Computed values

According to r²SCAN, Tl2CrF6 (P-3m1) has a formation energy per atom of -2.48 eV per atom.
At the vdW-DF-cx level, Zn$_2$Pb$_3$CdO$_6$ (Cmm2) (lattice fixed to that of CdSn$_3$Zn$_2$O$_6$) shows a calculated direct band gap of 0.753 eV.
At the r²SCAN level, AuAgCs$_2$Cl$_5$F (Fmm2) shows an average volume per atom of 28.2 Å3/atom.
At the r²SCAN level, Lu$_2$CaO$_4$ (Fd-3m) shows an electron effective mass m* of 0.41 m_0.
At the PBEsol level, NiRuSi (P4/nmm) (lattice fixed to that of PtNiSi) shows a net magnetization of 0.25 μB per atom.
According to PBE, Sn$_3$V$_2$Hf (Cmcm) has a net magnetization of 0.00 μB per atom.
At the PBEsol level, Al$_5$PtCo$_4$ (P4/mmm) (-1.6% (001) biaxial strain) shows an average volume per atom of 11.7 Å3/atom.
At the r²SCAN level, IrLaBa$_2$O$_6$ (C2/m) shows a lattice constant a of 10.48 Å, a lattice parameter b of 6.036 Å, a c-axis lattice parameter of 6.113 Å, a mass density of 7.383 g/cm^3, an avg. NN distance r$_{NN}$ of 2.174 Å and a lattice angle β of the conventional cell of 125.3 degrees.
According to PET-OMat-S (machine-learned potential), Ti2NbRu3 (Amm2) has a formation energy per atom of -0.20 eV per atom.
According to rVV10, Cu2Te (P21/c) has a formation energy per atom of 0.07 eV per atom. In experiments on Cu2Te (hexagonal, P6/mmm), the formation enthalpy is -41.8 kJ/mol (298 K).
At the r²SCAN+SOC level, Ga$_3$Zn$_3$Hf (R-3m) shows a N(E) within ~0.2 eV of E$_F$ of 0.254 states/eV per atom.
According to PET-OMat-S (machine-learned potential), cubic perovskite NbCaO$_3$ (Pm-3m) has a VRH shear modulus G of 56.71 GPa, an E$_{VRH}$ of 153.7 GPa, an elastic stiffness constant C$_{11}$ of 340.4 GPa, an elastic stiffness constant C$_{12}$ of 94.35 GPa, an elastic stiffness constant C$_{44}$ of 31.76 GPa and a VRH Poisson's ratio of 0.355.
According to PBEsol, AgScSrTe$_3$ (Cmcm) (remark: doubtful: the gap is so narrow that the bands may be inverted) has a harmonic average of the effective mass of holes over crystal directions of 0.234 m_0.
At the r²SCAN level, LaMnIn5 (P4/mmm) (-0.5% biaxial strain in the (100) plane) shows a N(E) within ~0.2 eV of E$_F$ of 0.516 states/eV per atom, an electron spin polarization in an energy window around E$_F$ of -11.13 % and a largest atomic spin magnetic moment of 3.738 Bohr magnetons.
At the r²SCAN level, Pb7STe6 (R-3m) (remark: doubtful) shows an electron effective mass m* of 0.21 m_0.
According to HSE06, Sr2TaNbN2O4 (P4cc) has a lattice constant a of 5.573 Å, a c-axis lattice parameter of 8.538 Å, a mass density of 6.776 g/cm^3, an avg. NN distance r$_{NN}$ of 2.050 Å, a shortest center-to-vertex distance in the N coordination polyhedron of 1.807 Å and a maximum distance from N to its first-shell neighbors of 1.861 Å.
According to HSE06, Ge$_2$Te$_3$ (P1) has a calculated band gap of 0.48 eV.
At the PET-OMat-S (machine-learned potential) level, ZnAgTe$_2$ (I-42d) (uniaxial [110] strain of -1.5%) shows an E$_{strain}$ of 0.389 meV atom⁻¹ and a σ$_{uniaxial}$ (tensile > 0) of -0.241 GPa.
At the LDA level, Hf4MnCu (P4/mmm) shows a N(E) within ~0.2 eV of E$_F$ of 1.353 states/eV per atom, an electron spin polarization in an energy window around E$_F$ of -11.41 % and a largest atomic spin magnetic moment of 0.212 Bohr magnetons.
According to PBEsol+DMFT, InNiCoSb (Pmma) (+3% (100) biaxial strain) has a largest screened d-shell local moment in the paramagnetic phase of 0.590 Bohr magnetons, a maximum instantaneous local moment of a d shell of 1.478 Bohr magnetons and a mass enhancement factor of 1.992.
At the r²SCAN level, PtRuSr$_8$O$_{12}$ (R-3) shows a net magnetization of 0.09 μB per atom.
At the HSEsol level, CuLi$_7$ (Pmmm) shows a calculated band gap of 0.00 eV.
At the r²SCAN level, ZrPo (P6$_3$/mmc) (uniaxial strain ∥ [1-100]: +1.5%, transverse dimensions constant) shows a lowest q = 0 optical phonon frequency ν$_{opt}$ (minus sign if imaginary) of 90.62 1/cm.
According to r²SCAN, TaLu$_2$LaO$_7$ (Cmcm) has an onset of the high-absorption region (α ≥ 10/μm) of 4.755 eV, a reflectance R at λ = 589 nm of 13.56 %, a real refractive index (589 nm) of 2.166, a 589 nm extinction coefficient of 0.000 and a real refractive index (193 nm) of 2.464.